DFT results

crystal & case & functional & remark & potential energy change ΔE_pot from the resting slab and far-off projectile [eV] \\
\hline
uncovered W(100) substrate & one impact of a neutral 8 eV He atom, incident along the normal, on a line that passes 1.87 Å from W at the top and 0.60 Å from W 1.5 Å below the top, slab at 0 K, at the moment of the greatest force on the projectile & r2SCAN+rVV10 on r2SCAN geometries & not checked against measurements; one trajectory, not a mean & 6.63 \\